We ran PBEsol on the neutral V<sub>Ga</sub> defect in Ag1 Ga1 Sr2 (P2<sub>1</sub>/m) (32-atom cell, chemical potentials of the pure elements) and found that its defect formation energy is 0.98 eV.

When the neutral V<sub>Tl</sub> defect (site 1 of 2) in I6 K1 Sc1 Tl2 (R3) (periodic cell with 30 atoms) is calculated with HSE06, the calculated widest gap near the Fermi level is 2.603 eV, the calculated gap between filled and empty levels is 0.447 eV, the net spin moment of the cell is 1 μB and the largest spin moment on one atom is 0.201 μB.

We ran HSE06 on the neutral V<sub>As</sub> defect (site 2 of 5) in Al2 As5 In4 P1 (P3m1) (periodic cell with 36 atoms) and found that its calculated widest gap near the Fermi level is 0.216 eV, its calculated gap between filled and empty levels is 0.000 eV and its largest spin moment on one atom is 0.068 μB.

We ran BEEF-vdW on the Cs<sub>Ba</sub> defect in K2NiF4-type Ba<sub>2</sub>ZrO<sub>4</sub> (on 1 of 10 sublattice sites) and found that its largest spin moment on one atom is 0.140 μB.

We ran TASK on GeSb2Te4 (R3m) and found that its calculated widest gap near the Fermi level is 0.301 eV and its calculated gap between filled and empty levels is 0.301 eV.

We ran r²SCAN on the (100) surface of TiW2NbO8 (Cmm2) (10.1 Å film) and found that its mean distance to the nearest neighbour is 1.920 Å, its distance between the film's outermost nuclei is 9.311 Å and its shortest distance between two atoms is 1.803 Å.

When the Pt<sub>Cu</sub> defect in Ca3 Cu4 Ga4 (I-43m) (on 1 of 16 sublattice sites) is calculated with r2SCAN-L, the density of states within about 0.4 eV of the Fermi level is 0.456 states/eV per atom.

When the Mn<sub>Ti</sub> defect in Al2 Nb2 Ti1 (P4/mbm) (on 1 of 6 sublattice sites) is calculated with HSE06, the substitution energy is 0.82 eV.

We ran PET-OMat-S (machine-learned potential) on a neutral Mo vacancy (next to 10 Si) in W2Mo2GeSi7 (P4mm) (48-atom cell, from the pure elements) and found that its defect formation energy is 4.03 eV.

We ran LDA on Au4 Pd3 Ti2 (C2/m) and found that its energy of formation is -0.51 eV per atom.

When the (001) surface of RuCuO4 (P21/c) (10.3 Å film) is calculated with HSE06 (remark: doubtful: it includes the strain energy of another functional's geometry), the surface energy is 0.63 J/m².

We ran r2SCAN+rVV10 on NbPt2Se3Te3 (Cm) and found that its mean distance from Se to its 3 nearest neighbours is 2.566 Å.

We ran r²SCAN on the (100) face of Ag8 Al1 (I4/mmm) (slab thickness = 8.5 Å) and found that its mean distance to the nearest neighbour is 2.803 Å, its distance between the film's outermost nuclei is 7.017 Å and its shortest distance between two atoms is 2.769 Å.

When Bi2In2Sb2Se9 (C2/m) is calculated with r2SCAN+D4 (remark: doubtful: it includes the strain energy of another functional's geometry), the energy of formation is -0.46 eV per atom.

We ran HSE12 on the (101) face of Bi2 Fe1 (I4/mcm) (slab thickness = 10.9 Å) (remark: doubtful) and found that its work function is 4.09 eV.

We ran BEEF-vdW on Al2 Ge1 Te1 (I-42d) and found that its energy of formation is -0.19 eV per atom.